Crystal  System  Theory  Remark  Initial-state O 1s binding-energy shift (relative to its element's mean in the defect-free film) [eV]  Initial-state O 1s binding-energy shift (relative to the same atom without the defect) [eV]
amorphous multicomponent oxide with In, Ga and Zn cations in a mole ratio of 3:2:1  O atom (bonded to 1 In and 2 Ga; 2.79 Å from the defect) at an O vacancy holding one H (charge -1; as H on metal; the missing O was bonded to 2 In and 2 Ga; nearest metals Ga at 1.6 Å, Ga at 1.7 Å, In at 2.5 Å, In at 2.9 Å and In at 3.5 Å)  DFT (r2SCAN)  not checked against measurements; a learned potential made the glass; metals trap two of the electrons, and in HSE06 such forms are almost never as stable as charge +1; includes a lasting rearrangement of the glass; without the cell's charged background, about 0.2 eV higher per unit of positive charge; with the core hole its sign may differ  0.07  -0.07
amorphous In-Ga-Zn oxide (In:Ga:Zn = 5:1:3)  O atom (bonded to 2 In and 2 Zn; 3.18 Å from the defect) at an O vacancy (charge +2; the missing O was bonded to 2 In and 2 Zn; nearest metals Zn at 2.4 Å, In at 2.6 Å, Zn at 2.6 Å, In at 2.7 Å and In at 3.3 Å)  DFT (r2SCAN)  not checked against measurements; a learned potential made the glass; includes a lasting rearrangement of the glass; without the cell's charged background, about 0.2 eV higher per unit of positive charge; with the core hole its sign may differ  0.14  0.28
a-InGaZnO4  O atom (bonded to 2 In, 1 Ga and 1 Zn; 2.82 Å from the defect) at an O vacancy with one H 2.7 Å away (charge -1; as H on metal; the missing O was bonded to 1 In and 2 Zn; the metals nearest to the vacant site are Zn at 1.2 Å, Zn at 1.8 Å, In at 2.3 Å, Ga at 2.9 Å and Ga at 2.9 Å)  DFT (r2SCAN)  not checked against measurements; a learned potential made the glass; metals trap two of the electrons, and in HSE06 such forms are almost never as stable as charge +1; without the cell's charged background, about 0.2 eV higher per unit of positive charge; with the core hole its sign may differ  0.37  -0.11
amorphous Ga-Zn-O with Ga:Zn = 2:1  O atom (of a hydroxyl; neighbours Ga at 1.87 Å (which has 5 O), Ga at 1.98 Å (5 O); H at 0.980 Å; 0.98 Å from the defect) at interstitial H (charge +1; as a hydroxyl; nearest metals Ga at 2.4 Å, Zn at 2.5 Å, Ga at 2.6 Å, Ga at 3.0 Å and Ga at 3.1 Å)  DFT (r2SCAN)  not checked against measurements; a learned potential made the glass; without the cell's charged background, about 0.2 eV higher per unit of positive charge; with the core hole its sign may differ  0.67  1.14